First-principles data

LaCr₂AlO₆ in R3, no. 146 was studied in DFT-HSE06 (remark: not the ground state), where its elastic constant C44 equals 96.77 GPa, its largest on-site spin moment equals 2.591 μB, its Hill-averaged Poisson ratio equals 0.284, its longitudinal acoustic velocity (polycrystalline average) equals 7.660 km/s, its S-wave velocity of the polycrystalline material equals 4.210 km/s and its elastic-constant Debye temperature TD equals 633.9 K.
Ca₂CdO₃ in C2/m, no. 12 was studied in revTPSS (remark: doubtful: it includes the strain energy of another functional's geometry), where its ΔHf equals -2.36 eV/atom.